Simulation summary

1. Bi2O2Te in I4/mmm: PBEsol average DOS within approximately ±0.2 eV of the Fermi level 0.058 states/eV per atom
2. ordered AlAs0.5Sb0.5(11-20) slab in P3m1, 12.5 Å thin film: HSE06 computed direct band gap 1.803 eV
3. Mn5O8 in C2/m, neutral Mn interstitial, 26-atom cell, Mn-rich: r2SCAN (remark: doubtful: it includes the strain energy of another functional's geometry) energy of formation 0.59 eV
4. Ba2CaB2O6(100) slab in C2/m, 12.6 Å thin film: PBEsol E_vac − E_CBM 0.93 eV
5. TaNbN in P31m: PBEsol C33 472.9 GPa, C44 165.6 GPa, νH 0.282
6. Al6NP2As3 in Cm: r2SCAN electron effective mass m* 0.24 mₑ
7. Ti3WAl8 in Amm2: LDA average DOS within approximately ±0.4 eV of the Fermi level 0.534 states/eV per atom
8. FeTe2, (010) film, about 9 Å thick: PBEsol work function Φ 4.76 eV